DFT results

| Crystal | Case | Method | Remark | Core-level Ti 2p3/2 binding energy (from the vacuum level of the adsorbate-free surface, calibrated to one measured line) [eV] |
|---|---|---|---|---|
| hydroxylated anatase TiO2 (001) facet with 4.7 singly coordinated OH groups per nm² | surface Ti atom (bonded to 5 O, and to Cl of the adsorbate; 1.6 Å below the adsorbate-free surface's top heavy atom; one of 2 alike) beside intact adsorbed Si(nPr)Cl3, coverage 0.78 × 10¹⁴ cm⁻² | HSE06 ΔSCF on r2SCAN+rVV10 geometries | its lab check passed, but had no case like this; the real surface's full reconstruction is left out; its calibration, in a metal, may not carry over; less sure for a transition metal in a compound | 463.73 |